r2SCAN+rVV10, for the best-conducting or the mean polarisation predicts that Nb7 O21 Sr6 (space group No. 148) has an energy of the lowest-lying plasmon mode for the most conducting or the mean polarization of 2.06 eV.
r²SCAN predicts that TaSi (space group Cmcm) has an elastic shear modulus of 106 GPa and a Young modulus of 272 GPa.
GGA-PBEsol gives B1 S1 Ti2(0001) (space group No. 166) a WF of 5.01 eV.
r2SCAN with independent particles and G0W0's gap, where absorption reaches 1 per μm gives As2 Co1 Fe2 P4 (space group No. 2) (gap: G0W0, wavelength: 248, thickness: 500) (remark: by direct transitions alone, 0.14 eV above the indirect gap) an E(α = 1 μm⁻¹) of 0.80 eV.